CoVSe4 in Pmn21, No. 31
functional: r2SCAN+rVV10
computed band-gap energy: 0.0 eV

Ti4GaAl5 in P4/m, No. 83
functional: r2SCAN
ρλ product along the least favorable axis: 17.9 ×10⁻¹⁶ Ω m²

InHfNbO6 in P-31c
functional: r2SCAN
average QTAIM charge of In: 2.06 e
average QTAIM charge of Hf: 2.69 e
average QTAIM charge of Nb: 2.86 e
average QTAIM charge of O: -1.27 e

La6MgGe2S14 in P3, No. 143
functional: r2SCAN
valence-band hole effective mass within the ab plane: 1.9 m0
hole effective mass along the c axis: 0.38 m0

NH4La(SO4)2 in P21/m, No. 11
functional: r2SCAN
pressure derivative of the band gap: 78.6 meV/GPa
computed dE_g/d ln V: -3.30 eV
computed derivative of the smallest direct gap with respect to ln V: -3.38 eV
inverse volume compressibility: 42.0 GPa

Y2CuAuGe2 in P3m1, No. 156
functional: r2SCAN
V/N: 20 A^3/atom

Mg6AuGa in I4/mmm, No. 139
functional: r2SCAN
average QTAIM charge of Mg: 0.83 e
average QTAIM charge of Au: -3.04 e
average QTAIM charge of Ga: -1.94 e

YZrCo2Al in Imm2, No. 44
functional: r2SCAN
elastic constant C11: 165 GPa
elastic constant C12: 74.6 GPa
elastic constant C13: 94.6 GPa
elastic constant C22: 200 GPa
elastic constant C23: 60.2 GPa
elastic constant C33: 146 GPa

K3Na3MnBr8 in R-3m, No. 166
functional: r2SCAN+U+rVV10
V/N: 31 A^3/atom

Ca2Mg6Sn3 in P-62m
functional: r2SCAN
abs. cross section per particle volume (small sphere in water, 400–700 nm): 11 μm²/μm³
abs. cross section per particle volume (small sphere in water, 700–1350 nm): 3.9 μm²/μm³

RhIrGa2 in Fm-3m, No. 225
functional: r2SCAN
reflectivity for light of wavelength 450 nm: 47 %
reflectivity for light of wavelength 550 nm: 46 %
reflectivity for light of wavelength 633 nm: 47 %
reflectivity for light of wavelength 650 nm: 48 %

KPbAsCl6 in P312, No. 149
functional: HSE06
computed band-gap energy: 3.9 eV

AuSe4S2Br2 in P-1, No. 2
functional: r2SCAN+rVV10
formation energy relative to the convex hull: 51 meV per atom
cohesive energy (E_coh): 2.67 eV atom⁻¹
crystal density: 5.17 g/cm^3
formation energy E_f calculated with spin–orbit coupling (SOC): -0.028 eV atom⁻¹

La5Sc4Sn4 in I4/m, No. 87
functional: r2SCAN
scandium electric field gradient (Vzz): -1.54 ×10²¹ V/m²
Sc quadrupolar asymmetry parameter ηQ: 0.16
size of the Sc NMR quadrupolar coupling CQ: 8.21 MHz
highest nuclear quadrupole resonance frequency of scandium: 1.76 MHz
tin electric field gradient (Vzz): -3.62 ×10²¹ V/m²
Sn quadrupolar asymmetry parameter ηQ: 0.96

Ba2Ag5Ga4 in Fmmm, No. 69
functional: r2SCAN
Ga 4p electron count per atom (filled states): 2.6
gallium 4p band centre (filled states only, Fermi level at zero): -2.54 eV

Sc2Ni15Cu2 in R-3m, No. 166
functional: r2SCAN
average QTAIM atomic volume of Sc: 10.7 Å3
average QTAIM atomic volume of Ni: 12.0 Å3
average QTAIM atomic volume of Cu: 11.6 Å3

C18H10O3S3 in P-1, No. 2
functional: r2SCAN+rVV10
n-type DOS effective mass: 4.0 m0
Nc at 300 K: 2e+20 cm⁻³
energy separation between the two lowest conduction bands: 0.36 eV
mh*: 4.4 m0
density of states effective mass of holes: 4.1 m0
VB effective density of states at 300 K: 2e+20 cm⁻³

Ca3In2Ga9 in Immm, No. 71
functional: r2SCAN
indium electric field gradient (Vzz): -6.56 ×10²¹ V/m²
In quadrupolar asymmetry parameter ηQ: 0.58
size of the In NMR quadrupolar coupling CQ: 123 MHz
highest nuclear quadrupole resonance frequency of indium: 19.9 MHz

La2Pd4CuSi3 in P-4m2, No. 115
functional: r2SCAN
CIELAB lightness: 73
a* coordinate in CIELAB color space: 2
CIELAB b* (+ yellow, − blue): -2
CIELAB chroma: 3

Y3Mg3CuZn2 in P-62m, No. 189
functional: r2SCAN
elastic constant C11: 95.7 GPa
elastic constant C12: 33.5 GPa
elastic constant C13: 52.6 GPa
elastic constant C33: 76.2 GPa
elastic constant C44: 53.6 GPa

Ni2Pt3Ge in Cmmm, No. 65
functional: r2SCAN
N(EF): 0.69 per eV per atom

Cu3Fe2(SeO3)6 in P21/c
functional: r2SCAN+U
splitting between the top valence band and the next same-spin band: 0.12 eV

KIn(SeO4)2 in R-3, No. 148
functional: r2SCAN with spin–orbit coupling
electronic band gap at the r2SCAN+SOC level: 3.68 eV

Tl2FeF5 in P4/mmm, No. 123
functional: r2SCAN+U
formation energy per atom: -2.3 eV atom⁻¹